Relaxed structures from a DFT study of these cases:
- interstitial C in NiSi (Pnma)
- a neutral Ni vacancy in NiSi (Pnma)
- C trapped at a vacancy of Ni in NiSi (Pnma)
- a neutral Si vacancy in NiSi (Pnma)
- C trapped at a vacancy of Si in NiSi (Pnma)
- C migration by the interstitial mechanism in NiSi (Pnma)

They can include metastable forms, forms that only their symmetry keeps from distorting, and reference structures, such as a clean host or a free molecule. Many lattices were held, and may come from another functional. Learned potentials proposed many of the starting structures, and made any amorphous part.

A supercell (1 C, 48 Ni and 48 Si atoms), relaxed in r2SCAN:
97
Lattice="0 0 -11.1441 0 -10.0322 -5.572 -10.2128 0 -5.572" pbc="T T T"
Ni -10.172 -9.226 -21.236
Si -9.303 -9.206 -19.033
Si -9.282 -5.83 -19.02
Ni -7.717 -7.509 -18.448
Ni -5.156 -7.499 -17.769
Si -6.768 -9.191 -17.218
Si -6.76 -5.821 -17.185
Si -8.584 -7.521 -16.263
Si -3.461 -7.506 -16.275
Si -8.571 -4.18 -16.254
Si -8.541 -0.876 -16.24
Ni -10.17 -9.212 -15.661
Ni -5.072 -9.158 -15.744
Ni -10.17 -5.852 -15.66
Ni -5.07 -5.846 -15.66
Ni -10.177 -2.5 -15.659
Ni -5.034 -2.864 -15.471
Ni -7.634 -9.184 -15.009
Ni -2.487 -9.186 -15.025
Ni -7.652 -5.856 -14.98
Ni -2.493 -5.875 -14.98
Ni -7.633 -2.57 -14.958
Si -6.045 -7.509 -14.423
Si -0.888 -7.534 -14.405
Si -6.051 -0.893 -14.446
Si -6.058 -4.319 -14.249
Si -4.173 -9.114 -13.594
Si -9.285 -9.212 -13.461
Si -9.346 -5.853 -13.468
Si -9.314 -2.521 -13.46
Si -4.179 -5.884 -13.447
Si -4.167 -2.592 -13.368
Ni -7.731 -7.482 -12.893
Ni -2.57 -7.518 -12.886
Ni -7.699 -0.861 -12.888
Ni -2.611 -0.849 -12.898
Ni -7.749 -4.223 -12.83
Ni -2.569 -4.22 -12.849
Ni -5.152 -0.834 -12.26
Ni -5.154 -7.565 -12.223
Ni -0.042 -7.519 -12.204
Ni -0.028 -4.167 -12.189
Ni -5.15 -4.238 -12.114
Si -1.632 -9.176 -11.615
Si -6.832 -9.128 -11.62
Si -6.75 -5.881 -11.578
Si -1.625 -5.861 -11.591
Si -6.75 -2.53 -11.614
Si -1.645 -2.506 -11.612
Si -8.605 -7.517 -10.661
Si -3.48 -7.521 -10.685
Si -8.593 -4.184 -10.653
Si -3.449 -4.193 -10.653
Si -8.568 -0.842 -10.694
Si -3.487 -0.831 -10.705
Ni -5.093 -9.108 -10.068
Ni -10.169 -5.857 -10.086
Ni -5.065 -5.851 -10.08
Ni -10.168 -2.503 -10.083
Ni -5.068 -2.511 -10.101
Ni -7.642 -9.187 -9.414
Ni -2.504 -9.18 -9.407
Ni -2.51 -5.867 -9.404
Ni -7.623 -5.849 -9.397
Ni -7.615 -2.502 -9.419
Ni -2.527 -2.49 -9.414
Si -6.037 -0.792 -8.905
Si -6.034 -7.499 -8.8
Si -0.904 -7.531 -8.83
Si -6.016 -4.171 -8.82
Si -0.923 -4.171 -8.832
Si -0.921 -0.838 -8.813
Si -4.194 -9.168 -7.887
Si -4.193 -5.856 -7.901
Si -9.292 -2.503 -7.894
Si -4.224 -2.468 -7.889
Ni -2.586 -7.525 -7.314
Ni -2.603 -4.17 -7.318
Ni -7.68 -4.113 -7.291
Ni -7.691 -0.857 -7.302
Ni -2.609 -0.834 -7.299
Ni -5.181 -0.607 -6.792
Ni -0.045 -7.541 -6.63
Ni -5.146 -4.181 -6.637
Ni -0.057 -4.178 -6.619
Ni -0.053 -0.841 -6.625
Si -1.632 -9.21 -6.064
Si -1.625 -5.857 -6.05
Si -1.639 -2.523 -6.033
Si -6.554 -2.413 -5.97
Si -3.425 -4.24 -5.132
Si -3.299 -0.866 -5.093
C -5.098 -1.028 -4.934
Ni -2.481 -2.579 -3.809
Si -0.889 -4.196 -3.236
Si -0.915 -0.844 -3.239
Ni -0.027 -0.845 -1.049

A supercell (1 C, 48 Ni and 48 Si atoms), relaxed in r2SCAN:
97
Lattice="0 0 -11.1441 0 -10.0322 -5.572 -10.2128 0 -5.572" pbc="T T T"
Ni -10.154 -9.182 -21.199
Si -9.275 -9.222 -19.015
Si -9.254 -5.875 -19.026
Ni -7.683 -7.541 -18.443
Ni -5.164 -7.51 -17.764
Si -6.712 -9.23 -17.197
Si -6.756 -5.827 -17.189
Si -8.518 -7.5 -16.252
Si -8.596 -4.175 -16.259
Si -8.596 -0.845 -16.26
Si -3.491 -7.538 -16.244
Ni -5.065 -9.202 -15.651
Ni -10.119 -9.101 -15.703
Ni -5.074 -5.823 -15.658
Ni -10.195 -2.509 -15.676
Ni -10.155 -5.871 -15.627
Ni -7.594 -9.19 -14.993
Ni -2.533 -5.888 -14.991
Ni -7.612 -5.822 -14.98
Ni -7.62 -2.508 -14.985
Ni -2.513 -9.181 -14.935
Si -6.019 -7.508 -14.405
Si -0.906 -7.534 -14.36
Si -6.015 -4.16 -14.394
Si -6.015 -0.851 -14.392
Si -3.962 -2.509 -13.564
Si -9.254 -9.175 -13.45
Si -4.204 -9.197 -13.458
Si -4.215 -5.863 -13.455
Si -9.309 -2.509 -13.463
Si -9.277 -5.828 -13.441
Ni -7.681 -7.506 -12.869
Ni -2.601 -7.523 -12.866
Ni -7.677 -4.153 -12.877
Ni -7.678 -0.865 -12.879
Ni -2.6 -4.369 -12.782
Ni -2.6 -0.648 -12.782
Ni -5.165 -7.537 -12.194
Ni -0.007 -7.531 -12.185
Ni -0.06 -4.18 -12.211
Ni -5.109 -4.11 -12.235
Ni -5.107 -0.907 -12.235
Si -6.758 -9.216 -11.614
Si -1.633 -9.176 -11.601
Si -6.714 -5.814 -11.621
Si -6.736 -2.506 -11.589
Si -1.694 -2.508 -11.611
Si -1.617 -5.925 -11.531
Si -8.52 -7.549 -10.677
Si -3.492 -7.51 -10.675
Si -8.566 -4.184 -10.678
Si -3.461 -4.209 -10.652
Si -8.564 -0.832 -10.681
Si -3.461 -0.808 -10.652
Ni -5.075 -9.223 -10.085
Ni -10.118 -5.945 -10.132
Ni -5.064 -5.848 -10.078
Ni -10.113 -2.506 -10.112
Ni -5.044 -2.51 -10.089
Ni -7.611 -9.224 -9.409
Ni -2.535 -9.157 -9.419
Ni -7.591 -5.854 -9.418
Ni -2.516 -5.865 -9.363
Ni -7.623 -2.504 -9.408
Ni -2.51 -2.507 -9.41
Si -6.019 -7.536 -8.829
Si -0.906 -7.511 -8.784
Si -6.028 -4.168 -8.822
Si -0.91 -4.181 -8.804
Si -6.028 -0.842 -8.824
Si -0.911 -0.831 -8.804
Si -4.216 -9.187 -7.881
Si -4.207 -5.85 -7.881
Si -9.344 -2.508 -7.931
Si -4.187 -2.507 -7.886
Ni -2.602 -7.524 -7.292
Ni -7.728 -4.162 -7.317
Ni -2.588 -4.177 -7.278
Ni -7.726 -0.851 -7.316
Ni -2.589 -0.84 -7.278
Ni -0.006 -7.515 -6.611
Ni -5.154 -4.176 -6.632
Ni -0.059 -4.175 -6.6
Ni -5.154 -0.831 -6.633
Ni -0.058 -0.833 -6.6
Si -6.775 -2.504 -6.054
Si -1.617 -9.121 -5.96
Si -1.631 -5.867 -6.029
Si -1.663 -2.505 -5.958
Si -3.469 -4.226 -5.126
Si -3.469 -0.789 -5.126
Ni -5.12 -2.505 -4.536
C -3.08 -2.508 -4.373
Si -0.861 -4.447 -3.253
Si -0.864 -0.566 -3.251
Ni -1.712 -2.509 -2.873
Ni -0.063 -0.837 -1.064

A supercell (1 C, 48 Ni and 48 Si atoms), relaxed in r2SCAN:
97
Lattice="0 0 -11.1441 0 -10.0322 -5.572 -10.2128 0 -5.572" pbc="T T T"
Ni -10.173 -9.185 -21.223
Si -9.252 -5.798 -19.091
Si -9.299 -9.189 -19.017
Ni -7.692 -7.529 -18.452
Ni -5.152 -7.531 -17.761
Ni -10.2 -7.389 -17.821
Si -6.75 -9.19 -17.163
Si -6.765 -5.856 -17.194
Si -8.573 -0.828 -16.253
Si -8.6 -7.545 -16.244
Si -3.463 -7.508 -16.24
Si -8.55 -4.173 -16.243
Ni -5.042 -9.197 -15.658
Ni -10.152 -5.857 -15.65
Ni -5.092 -5.855 -15.681
Ni -10.165 -2.527 -15.666
Ni -7.653 -9.211 -14.991
Ni -7.622 -5.861 -14.989
Ni -2.538 -5.787 -15.017
Ni -7.614 -2.48 -14.986
Ni -2.474 -9.159 -14.903
Si -0.897 -7.394 -14.492
Si -6.037 -7.536 -14.412
Si -6.038 -4.156 -14.418
Si -6.022 -0.813 -14.374
Si -9.332 -9.221 -13.483
Si -4.211 -9.19 -13.465
Si -9.284 -5.861 -13.462
Si -4.279 -5.79 -13.509
Si -9.291 -2.505 -13.474
Si -4.193 -2.505 -13.44
Ni -2.639 -7.273 -12.959
Ni -7.706 -7.556 -12.891
Ni -7.694 -4.173 -12.887
Ni -2.606 -4.215 -12.863
Ni -7.717 -0.809 -12.874
Ni -2.595 -0.84 -12.846
Si -1.457 -9.04 -12.553
Ni -5.148 -7.527 -12.217
Ni -5.168 -4.154 -12.193
Ni -0.022 -4.182 -12.184
Ni -5.137 -0.818 -12.182
Si -6.739 -9.197 -11.597
Si -6.742 -5.863 -11.642
Si -1.627 -5.821 -11.555
Si -6.746 -2.482 -11.62
Si -1.647 -2.535 -11.607
C -1.776 -9.959 -11.051
Si -8.571 -7.524 -10.69
Si -3.461 -7.498 -10.716
Si -8.529 -4.162 -10.699
Si -3.487 -4.198 -10.673
Si -8.574 -0.852 -10.687
Si -3.45 -0.83 -10.646
Ni -0.095 -9.297 -10.128
Ni -5.032 -9.214 -10.098
Ni -5.075 -5.869 -10.101
Ni -10.137 -5.775 -10.148
Ni -10.159 -2.554 -10.062
Ni -5.064 -2.495 -10.094
Ni -7.627 -9.188 -9.411
Ni -2.527 -9.115 -9.377
Ni -2.518 -5.862 -9.394
Ni -7.593 -5.849 -9.443
Ni -7.613 -2.49 -9.411
Ni -2.517 -2.54 -9.421
Si -0.916 -0.869 -8.851
Si -6.012 -7.54 -8.83
Si -0.905 -7.523 -8.824
Si -6.022 -4.176 -8.847
Si -0.909 -4.191 -8.824
Si -6.011 -0.827 -8.817
Si -4.188 -9.193 -7.885
Si -4.212 -5.868 -7.898
Si -9.278 -2.513 -7.872
Si -4.219 -2.532 -7.906
Ni -2.587 -7.511 -7.283
Ni -7.682 -4.162 -7.306
Ni -2.609 -4.202 -7.331
Ni -2.611 -0.984 -7.315
Ni -7.691 -0.825 -7.309
Ni -0.04 -7.525 -6.633
Ni -5.173 -4.186 -6.641
Ni -0.015 -4.176 -6.641
Ni -0.102 -0.926 -6.573
Ni -5.112 -0.819 -6.611
Si -1.635 -5.828 -6.05
Si -1.633 -9.187 -6.027
Si -1.643 -2.622 -5.996
Si -6.732 -2.485 -6.04
Si -3.514 -4.184 -5.14
Si -3.411 -0.855 -5.052
Ni -5.062 -2.48 -4.51
Ni -2.531 -2.591 -3.809
Si -0.903 -4.19 -3.216
Si -0.928 -0.909 -3.194
Ni -0.046 -0.849 -1.028

A supercell (1 C, 48 Ni and 48 Si atoms), relaxed in r2SCAN:
97
Lattice="0 0 -11.1441 0 -10.0322 -5.572 -10.2128 0 -5.572" pbc="T T T"
Ni -10.168 -9.22 -21.24
Si -9.285 -9.226 -19.061
Si -9.297 -5.869 -19.014
Ni -7.721 -7.55 -18.42
Ni -5.155 -7.45 -17.737
Si -6.721 -9.205 -17.175
Si -6.795 -5.834 -17.173
Si -8.585 -7.55 -16.227
Si -3.453 -7.478 -16.213
Si -8.557 -4.148 -16.235
Ni -10.194 -9.221 -15.663
Ni -5.051 -9.186 -15.667
Ni -10.161 -5.859 -15.655
Ni -5.071 -5.806 -15.701
Ni -10.137 -2.489 -15.646
Ni -7.602 -9.212 -14.983
Ni -2.52 -9.186 -14.987
Ni -7.646 -5.845 -14.988
Ni -2.468 -5.812 -14.988
Ni -7.584 -2.441 -14.996
Si -6.031 -7.488 -14.456
Si -0.883 -7.533 -14.412
Si -6.061 -4.203 -14.379
Si -5.889 -0.873 -14.352
Si -9.301 -9.21 -13.484
Si -4.204 -9.165 -13.455
Si -9.318 -5.847 -13.455
Si -4.166 -5.802 -13.545
Si -9.274 -2.474 -13.462
Si -4.196 -2.598 -13.423
Ni -7.726 -7.502 -12.922
Ni -2.569 -7.509 -12.928
Ni -7.719 -4.168 -12.875
Ni -2.561 -4.181 -12.87
Ni -7.638 -0.826 -12.882
Ni -2.561 -0.96 -12.816
Ni -5.162 -7.387 -12.336
Ni -0.034 -7.566 -12.198
Ni -5.159 -4.256 -12.181
Ni -0.017 -4.173 -12.194
Ni -5.14 -0.942 -12.078
Si -6.789 -9.186 -11.728
Si -1.669 -9.204 -11.611
Si -6.802 -5.856 -11.607
Si -1.584 -5.845 -11.636
Si -1.604 -2.552 -11.551
Si -6.745 -2.547 -11.592
Si -3.402 -7.391 -10.808
Si -8.574 -7.548 -10.682
Si -8.593 -4.168 -10.674
Si -3.477 -4.215 -10.676
Si -8.562 -0.839 -10.688
Si -3.453 -0.88 -10.606
Ni -5.182 -8.688 -10.345
Ni -10.156 -5.852 -10.082
Ni -5.082 -5.916 -10.112
Ni -5.064 -2.572 -10.069
Ni -10.173 -2.488 -10.097
Ni -7.587 -9.232 -9.435
Ni -2.57 -9.152 -9.427
Ni -7.652 -5.841 -9.409
Ni -2.481 -5.841 -9.413
Ni -2.507 -2.558 -9.387
Ni -7.614 -2.518 -9.416
C -4.405 -9.81 -9.124
Si -5.999 -0.853 -8.856
Si -6.077 -7.453 -8.755
Si -0.921 -7.532 -8.83
Si -6.024 -4.226 -8.827
Si -0.884 -4.169 -8.821
Si -0.938 -0.839 -8.803
Si -4.169 -5.863 -7.925
Si -9.299 -2.506 -7.904
Si -4.211 -2.536 -7.893
Si -4.042 -9.203 -7.432
Ni -2.564 -7.481 -7.27
Ni -7.707 -4.168 -7.305
Ni -2.58 -4.171 -7.309
Ni -7.695 -0.869 -7.342
Ni -2.621 -0.836 -7.285
Ni -5.145 -0.832 -6.664
Ni -0.041 -7.543 -6.633
Ni -5.15 -4.228 -6.648
Ni -0.035 -4.147 -6.631
Ni -0.051 -0.821 -6.615
Si -6.713 -2.507 -6.052
Si -1.642 -9.216 -6.044
Si -1.602 -5.826 -6.031
Si -1.649 -2.49 -6.028
Si -3.444 -4.189 -5.144
Si -8.559 -0.826 -5.144
Si -3.617 -0.861 -4.994
Ni -5.076 -2.625 -4.519
Ni -2.517 -2.548 -3.834
Si -0.882 -4.167 -3.248
Si -0.933 -0.848 -3.249
Ni -0.044 -0.836 -1.057

A supercell (1 C, 47 Ni and 48 Si atoms), relaxed in r2SCAN:
96
Lattice="0 0 -11.1441 0 -10.0322 -5.572 -10.2128 0 -5.572" pbc="T T T"
Si -9.312 -9.179 -19.035
Si -9.293 -5.849 -19.015
Ni -7.711 -7.52 -18.444
Ni -5.162 -7.516 -17.779
Si -6.733 -9.196 -17.21
Si -6.745 -5.841 -17.175
Si -9.165 -0.838 -16.462
Si -3.467 -7.511 -16.259
Si -8.569 -7.518 -16.243
Si -8.566 -4.16 -16.247
Ni -5.039 -9.176 -15.687
Ni -5.065 -5.826 -15.657
Ni -10.164 -9.237 -15.622
Ni -0.01 -9.056 -15.597
Ni -10.168 -5.846 -15.649
Ni -7.706 -2.366 -15.088
Ni -7.579 -9.169 -15.028
Ni -2.503 -9.178 -14.973
Ni -7.612 -5.849 -14.981
Ni -2.529 -5.834 -14.97
Si -5.995 -7.515 -14.4
Si -6.072 -4.131 -14.421
Si -6.037 -0.836 -14.395
Si -0.935 -7.455 -14.321
Si -9.228 -9.155 -13.495
Si -4.173 -9.185 -13.47
Si -4.208 -5.855 -13.46
Si -9.313 -2.531 -13.465
Si -4.208 -2.511 -13.473
Si -9.288 -5.857 -13.445
Ni -7.682 -7.532 -12.879
Ni -7.708 -4.186 -12.874
Ni -2.612 -4.198 -12.883
Ni -7.73 -0.841 -12.893
Ni -2.601 -7.512 -12.836
Ni -2.6 -0.835 -12.833
Ni -5.146 -7.534 -12.191
Ni -0.039 -7.524 -12.152
Ni -5.16 -4.193 -12.207
Ni -0.039 -4.152 -12.204
Ni -5.136 -0.835 -12.203
Si -6.741 -9.216 -11.634
Si -1.631 -9.207 -11.587
Si -6.749 -5.862 -11.6
Si -1.633 -5.837 -11.591
Si -6.73 -2.51 -11.637
Si -1.651 -2.534 -11.594
Si -3.47 -7.559 -10.655
Si -8.566 -7.548 -10.672
Si -8.564 -4.188 -10.673
Si -3.47 -4.2 -10.685
Si -8.557 -0.838 -10.687
Si -3.443 -0.838 -10.67
Ni -5.088 -9.215 -10.1
Ni -10.168 -5.856 -10.075
Ni -5.068 -5.884 -10.082
Ni -5.039 -2.529 -10.115
Ni -0.011 -2.655 -10.027
Ni -10.162 -2.473 -10.05
Ni -7.705 -9.339 -9.513
Ni -7.579 -2.532 -9.455
Ni -2.486 -9.219 -9.377
Ni -7.615 -5.856 -9.406
Ni -2.531 -5.871 -9.397
Ni -2.504 -2.526 -9.402
Si -5.942 -0.835 -8.899
Si -0.902 -0.837 -8.883
Si -6.077 -7.574 -8.847
Si -0.911 -7.526 -8.82
Si -5.995 -4.186 -8.827
Si -0.937 -4.25 -8.748
Si -4.21 -9.198 -7.903
Si -4.211 -5.854 -7.886
Si -9.227 -2.551 -7.921
Si -4.175 -2.521 -7.897
Ni -7.546 -0.833 -7.4
Ni -2.61 -7.51 -7.314
Ni -7.681 -4.176 -7.309
Ni -2.603 -4.196 -7.264
Ni -2.576 -0.84 -7.317
C -9.529 -0.837 -7.173
Ni -0.036 -7.547 -6.632
Ni -5.146 -4.167 -6.618
Ni -0.038 -4.181 -6.581
Ni -5.13 -0.833 -6.644
Ni -0.043 -0.836 -6.641
Si -6.741 -2.484 -6.065
Si -1.646 -9.166 -6.021
Si -1.634 -5.866 -6.018
Si -1.631 -2.497 -6.013
Si -3.469 -4.149 -5.081
Si -3.458 -0.838 -5.107
Ni -5.09 -2.492 -4.527
Ni -2.485 -2.481 -3.804
Si -0.914 -4.174 -3.245
Si -0.819 -0.835 -3.04

A supercell (1 C, 48 Ni and 47 Si atoms), relaxed in r2SCAN:
96
Lattice="0 0 -11.1441 0 -10.0322 -5.572 -10.2128 0 -5.572" pbc="T T T"
Ni -10.17 -9.179 -21.228
Si -9.304 -9.188 -19.041
Si -9.317 -5.852 -19.047
Ni -7.713 -7.519 -18.437
Ni -5.148 -7.53 -17.77
Si -6.754 -9.189 -17.176
Si -6.742 -5.86 -17.171
Si -3.458 -7.52 -16.254
Si -8.645 -7.58 -16.22
Si -8.576 -4.201 -16.242
Si -8.581 -0.837 -16.238
Ni -5.059 -9.201 -15.675
Ni -10.179 -5.884 -15.659
Ni -5.063 -5.85 -15.659
Ni -10.17 -2.527 -15.654
Ni -7.641 -9.19 -14.972
Ni -2.511 -9.205 -15.01
Ni -7.627 -5.88 -14.983
Ni -2.511 -5.829 -14.986
Ni -7.624 -2.51 -14.984
Si -6.012 -7.528 -14.393
Si -0.927 -7.513 -14.41
Si -6.036 -4.183 -14.392
Si -6.021 -0.834 -14.387
Si -4.194 -9.201 -13.483
Si -9.315 -5.857 -13.475
Si -4.184 -5.85 -13.46
Si -9.304 -2.519 -13.466
Si -4.181 -2.503 -13.467
Si -9.292 -9.2 -13.412
Ni -7.701 -7.511 -12.875
Ni -2.591 -7.536 -12.871
Ni -7.713 -4.189 -12.865
Ni -2.586 -4.176 -12.88
Ni -7.71 -0.837 -12.877
Ni -5.14 -7.525 -12.197
Ni -0.056 -7.529 -12.204
Ni -5.147 -4.172 -12.198
Ni -0.042 -4.197 -12.19
Ni -5.139 -0.839 -12.202
Si -6.755 -9.183 -11.613
Si -1.631 -9.216 -11.615
Si -1.644 -5.858 -11.609
Si -6.744 -5.842 -11.6
Si -6.756 -2.515 -11.603
Si -1.612 -2.498 -11.632
Si -3.461 -7.556 -10.663
Si -8.577 -7.507 -10.673
Si -3.457 -4.189 -10.68
Si -8.535 -0.838 -10.697
Si -3.443 -0.838 -10.731
Si -8.641 -4.132 -10.649
Ni -5.074 -9.198 -10.093
Ni -5.063 -5.856 -10.086
Ni -10.18 -5.823 -10.087
Ni -5.059 -2.508 -10.103
Ni -0.081 -9.529 -9.926
Ni -2.498 -9.281 -9.414
Ni -7.624 -9.189 -9.413
Ni -2.511 -5.875 -9.412
Ni -7.626 -5.828 -9.41
Ni -7.643 -2.513 -9.4
Ni -2.51 -2.499 -9.438
Si -0.903 -7.595 -8.849
Si -6.033 -7.519 -8.818
Si -6.014 -4.174 -8.821
Si -0.926 -4.189 -8.837
Si -6.034 -0.835 -8.841
Si -0.907 -0.835 -8.842
Si -4.182 -9.207 -7.893
Si -4.185 -5.858 -7.887
Si -4.194 -2.506 -7.914
Si -9.291 -2.509 -7.84
Ni -2.586 -7.533 -7.31
Ni -7.7 -4.199 -7.301
Ni -2.592 -4.171 -7.3
Ni -7.71 -0.837 -7.305
Ni -2.603 -0.837 -7.335
Ni -0.042 -7.506 -6.62
Ni -5.141 -4.173 -6.626
Ni -0.056 -4.175 -6.63
Ni -5.181 -0.837 -6.645
Ni -0.048 -0.831 -6.643
Si -1.615 -9.204 -6.06
Si -1.646 -5.845 -6.037
Si -6.758 -2.519 -6.039
Si -1.628 -2.485 -6.046
Si -3.507 -0.839 -5.161
Si -3.463 -4.152 -5.093
Ni -5.074 -2.508 -4.52
Ni -0.083 -2.179 -4.356
Ni -2.499 -2.425 -3.841
C -1.23 -0.836 -3.362
Si -0.902 -4.106 -3.274
Ni -2.437 -0.837 -1.858
Ni -0.007 -0.835 -1.026
